Computed values

Calculations on interstitial hydrogen near the interface between amorphous HfO$_2$ and the underlying amorphous InGaZnO$_4$ (site in a-InGaZnO$_4$ at 1.0 Å from interface no. 2, bound to 1 O in the +1 state and to 1 Hf plus 2 Zn in the -1 state) with HSE06 (remark: one site in one model; shallow levels aren't counted) yield a charge state stable throughout the band gap of amorphous InGaZnO$_4$ of 1 e.
Calculations on V_O with NH added, near the amorphous SiO$_2$/amorphous InGaZnO$_4$ interface (a-InGaZnO$_4$ side of interface 2, d = 1.2 Å) with TASK (remark: one site in one model; shallow levels aren't counted) yield a charge state stable throughout the band gap of amorphous InGaZnO$_4$ of 0.00 e.